Mo3Ge2Si4 [C2/m] by PET-OMat-S (machine-learned potential) => G_VRH 146.3 GPa, Young's modulus (Voigt–Reuss–Hill average) 346.9 GPa, Voigt-Reuss-Hill Poisson ratio ν_VRH 0.185, isotropic aggregate VP 7.298 km s⁻¹, polycrystalline transverse sound velocity 4.536 km s⁻¹, Debye temperature from elastic constants 615.5 K
FeB-type MnB [Pnma], (001) surface, 8.2 Å film by DFT-PBE => calculated energy band gap 0.00 eV [measured: bulk MnB (Pnma): band gap = 0 eV (a metal, no gap)]
ordered InSe0.5S0.5 [Pmn21] by PET-OMat-S (machine-learned potential) => G_VRH 12.93 GPa, Young's modulus (Voigt–Reuss–Hill average) 30.94 GPa, Voigt-Reuss-Hill Poisson ratio ν_VRH 0.197, isotropic aggregate VP 2.601 km s⁻¹, polycrystalline transverse sound velocity 1.598 km s⁻¹, Debye temperature from elastic constants 173.1 K
alpha-quartz GeO2(0001) slab [P3221], d_slab = 9.6 Å by DFT (LDA) => calculated minimum direct band gap 3.406 eV [measured: bulk GeO2 (hexagonal, quartz type, P3121): band gap = 6.6 eV]
PbTiTe3 [R3m], two-dimensional (2D) nanosheet, layer count 1 by DFT (LDA) => density of states within about 0.2 eV of the Fermi energy 0.549 states/eV per atom
C54 TiGe2 [Fddd], (100) surface, 4.9 Å film by DFT-PBE (remark: doubtful: it includes the strain energy of another functional's geometry) => γ_surf 0.98 J/m^2
Ge3SSeTe [Cm], (010) surface, 10.0 Å film by DFT-PBEsol => EA 4.33 eV
ordered Sn0.25Si0.25Ge0.5 [P-4m2] by DFT-PBEsol => bulk elastic modulus 65 GPa